Calculated properties

When triclinic BiK3O4 (No. 2) is calculated with HSE06 hybrid DFT, the calculated bandgap energy is 2.9 eV.
We ran DFT (PBEsol) on orthorhombic Sc2PSbO8 (No. 65) and found that its calculated bandgap energy is 1.0 eV.
When hexagonal Ca3SeC3 (No. 187) is calculated with sX-LDA, the calculated bandgap energy is 1.5 eV.
We ran HSE06 hybrid DFT on the (1 0 0) surface of tetragonal CuAuSrSi2 (No. 119) (film thickness 8.5 Å) and found that its calculated bandgap energy is 0.0 eV.
We ran HSE06 hybrid DFT on tetragonal NaBaSeF (No. 129) and found that its calculated bandgap energy is 3.8 eV.
When tetragonal Co2NbHf3 (No. 123) is calculated with DFT (PBEsol), the calculated bandgap energy is 0.0 eV.
We ran HSE06+D3(BJ) on SnSbSe3 (R-3) and found that its calculated bandgap energy is 0.3 eV.
We ran r2SCAN meta-GGA on the (1 1 0) surface of monoclinic V2Y2O7 (No. 12) (film thickness 10.7 Å) and found that its calculated bandgap energy is 0.5 eV.
We ran HSE06 hybrid DFT on the (10-11) surface of rhombohedral In3Se2 (No. 166) (film thickness 7.0 Å) and found that its calculated bandgap energy is 0.0 eV.
We ran HSE03 on the (1 1 0) surface of tetragonal PdMnNb2 (No. 123) (film thickness 8.1 Å) and found that its calculated bandgap energy is 0.0 eV.
We ran DFT (PBEsol) on the (110) surface of TiV2Cr (P4/mmm) (8.3 Å film) and found that its calculated bandgap energy is 0.0 eV.
We ran HSE06+D3(BJ) on monoclinic Mo2WNb2S10 (No. 8) and found that its calculated bandgap energy is 0.0 eV.
When the (1 1 0) surface of tetragonal Al3NiPtRu (No. 99) (film thickness 4.3 Å) is calculated with HSE06 hybrid DFT, the calculated bandgap energy is 0.0 eV.
We ran HSE12s on a (010) surface slab of AlAg5La6 (~8 Å slab cut parallel to {110} of the cubic parent structure, with Mg occupying the outermost Ag sites) and found that its calculated bandgap energy is 0.0 eV.
We ran HSE06 hybrid DFT on the (1 1 0) surface of monoclinic Zr8N3O2 (No. 12) (film thickness 16.5 Å) and found that its calculated bandgap energy is 0.0 eV.
When monoclinic Ni6Pt2Co3FeV4 (No. 5) is calculated with DFT (PBEsol), the calculated bandgap energy is 0.0 eV.